r2SCAN+U predicts that CsCaNpCl6 (P-31c) has an electrons per atom (filled shells, Cs 5p) of 6.0, a band centre from the valence band top (filled shells, Cs 5p) of -7.75 eV, an electrons per atom (filled shells, Np 6d) of 1.6, an electrons per atom (filled shells, Np 5f) of 4.2, a band centre from the valence band top (filled shells, Np 5f) of -0.22 eV and an electrons per atom (filled shells, Cl 3p) of 5.6.

r2SCAN+rVV10 gives C₅H₉N₂NaO₆ (P1̄) an electrons per atom (filled shells, H 1s) of 0.5 and a band centre from the valence band top (filled shells, H 1s) of -6.37 eV.

r2SCAN+U predicts that Ag₂NiO₃ (P3̄m1) has an electrons per atom (filled shells, Ag 4d) of 9.6, a band centre from the Fermi level (filled shells, Ag 4d) of -3.16 eV, an electrons per atom (filled shells, Ni 3d) of 8.2, a band centre from the Fermi level (filled shells, Ni 3d) of -3.25 eV, an electrons per atom (filled shells, O 2p) of 5.0 and a band centre from the Fermi level (filled shells, O 2p) of -3.54 eV.

DFT (r2SCAN) predicts that YPtGa (Pnma) has an electrons per atom (filled shells, Ga 4p) of 2.3 and a band centre from the Fermi level (filled shells, Ga 4p) of -2.87 eV.

r2SCAN+U predicts that Na₃Li₃Fe₂(CO₃)₂(PO₄)₂ (P1) has an electrons per atom (filled shells, Fe 3d) of 6.2, a band centre from the valence band top (filled shells, Fe 3d) of -3.30 eV, an electrons per atom (filled shells, C 2p) of 1.4, a band centre from the valence band top (filled shells, C 2p) of -7.30 eV, an electrons per atom (filled shells, P 3p) of 1.1 and a band centre from the valence band top (filled shells, P 3p) of -6.80 eV.

r2SCAN+U gives Ca₂LaFe₃O₈ (Pmc2₁) an electrons per atom (filled shells, O 2p) of 5.2 and a band centre from the valence band top (filled shells, O 2p) of -2.71 eV.

DFT (r2SCAN) predicts that Na2Mn2S3 (C2/c) has an electrons per atom (filled shells, Mn 3d) of 5.4, a band centre from the valence band top (filled shells, Mn 3d) of -2.34 eV, an electrons per atom (filled shells, S 3p) of 5.2 and a band centre from the valence band top (filled shells, S 3p) of -2.57 eV.

DFT (r2SCAN) predicts that V₄GaSiN₂ (P6̄m2) has an electrons per atom (filled shells, Si 3p) of 2.8, a band centre from the Fermi level (filled shells, Si 3p) of -4.41 eV, an electrons per atom (filled shells, N 2p) of 4.1 and a band centre from the Fermi level (filled shells, N 2p) of -6.36 eV.